Simulation summary

At the DD-RSH-CAM level, a Mo interstitial defect in gallium phosphide shows a nearest-neighbour Mo–Ga distance, charge state +3 of 2.62 Å.